{"formula": "Ir3NiCu2", "sg": "P4mm", "case": "on the lattice of Co3NiCu2", "xc": "DFT (r2SCAN)", "mean NN distance [Å]": 2.442, "average of the 12 shortest interatomic distances from the Ir site [Å]": 2.528}
{"formula": "Hg3MgS4", "sg": "Amm2", "case": "+2.4% shear strain between [001] and [010]", "xc": "hybrid DFT (HSE06)", "mean NN distance [Å]": 2.513, "distance from mercury to the closest atom in its first coordination shell [Å]": 2.550, "longest Hg–neighbour distance in the first coordination sphere [Å]": 2.573}